orthorhombic Mg2NbN3 (Cmc21) was studied in r²SCAN, where its V/N equals 13.2 A^3/atom.